Simulation summary

WMo4 (space group C2/m) by phonons alone in r2SCAN, at 300 K => r2SCAN electron mean free path at 300 K 13.6 nm
trigonal La4Ir2I3 (space group P-3m1) by phonons alone in r2SCAN, at 300 K => r2SCAN electron mean free path at 300 K 2.4 nm
monoclinic HfTi4N4 (space group C2/m) by phonons alone in r2SCAN, at 300 K => r2SCAN electron mean free path at 300 K 2.6 nm
rhombohedral Sc4SiTe3 (space group R-3m) by phonons alone in r2SCAN, at 300 K => r2SCAN electron mean free path at 300 K 5.4 nm
tetragonal BaRh2Ga2 (space group I4/mmm) by phonons alone in r2SCAN, at 300 K => r2SCAN electron mean free path at 300 K 10.0 nm
tetragonal Th2Pd (space group I4/mcm) by phonons alone in r2SCAN, at 300 K => r2SCAN electron mean free path at 300 K 3.1 nm
monoclinic Tb5SnTe5 (space group C2/m) by phonons alone in r2SCAN, at 300 K => r2SCAN electron mean free path at 300 K 12.6 nm
MgPd6Cu2 (space group P42/mnm) by phonons alone in r2SCAN, at 300 K => r2SCAN electron mean free path at 300 K 16.1 nm
rhombohedral Zr4C3N (space group R-3m) by phonons alone in r2SCAN, at 300 K => r2SCAN electron mean free path at 300 K 16.3 nm
orthorhombic Sc5SbSe4 (space group Immm) by phonons alone in r2SCAN, at 300 K => r2SCAN electron mean free path at 300 K 2.5 nm
monoclinic Pr2Cu7Al3 (space group P2/m) by phonons alone in r2SCAN, at 300 K => r2SCAN electron mean free path at 300 K 7.8 nm
orthorhombic Ir2ZrSi (space group Pnma) by phonons alone in r2SCAN, at 300 K => r2SCAN electron mean free path at 300 K 2.7 nm
tetragonal W3Mo4 (space group I4/mmm) by phonons alone in r2SCAN, at 300 K => r2SCAN electron mean free path at 300 K 13.7 nm
tetragonal NdZrH4 (space group P4/mmm) by phonons alone in r2SCAN, at 300 K => r2SCAN electron mean free path at 300 K 11.9 nm
monoclinic Sc5AsTe5 (space group C2/m) by phonons alone in r2SCAN, at 300 K => r2SCAN electron mean free path at 300 K 6.7 nm
rhombohedral Zr3TaC3N (space group R3m) by phonons alone in r2SCAN, at 300 K => r2SCAN electron mean free path at 300 K 6.2 nm
orthorhombic Sr2Pd3Sn5 (space group Ibam) by phonons alone in r2SCAN, at 300 K => r2SCAN electron mean free path at 300 K 6.8 nm